{"formula": "Nb_6 cluster on α-cristobalite SiO2(101) (2.4 OSiMe3/nm², 2.4 OH/nm²)", "case": "best structure from the search, no reaction with the substrate", "xc": "rev-vdW-DF2", "remark": "the same calculation in r2SCAN+rVV10 missed its lab check; an atom lies within the surface; may include a change of the surface itself; rests on an intact structure that is metastable against reacting with the surface; a cluster reacted with the surface in this method; the flat form isn't level", "binding energy per atom relative to isolated adatoms (positive = bound) [eV]": 3.71, "detachment energy of one atom to an isolated adatom [eV]": 4.70}
{"formula": "monoclinic HfO2", "sg": "P21/c", "case": "Ba on Hf's site next to W on Hf's site, in its lowest form at each charge", "xc": "DD-r2SCAN", "remark": "the supercell may bias an open shell's anisotropy; not checked against measurements", "lowest eigenvalue of the elastic dipole tensor in charge state -2, with the Fermi level at the VBM (positive for lattice expansion) [eV]": 20.6, "middle of the three eigenvalues of the elastic dipole P, charge state q = -2, Fermi level pinned at the VBM, P > 0 for expansion [eV]": 24.9, "elastic dipole tensor, max. principal value (q = -2, EF at VBM, > 0 for expansion) [eV]": 37.0}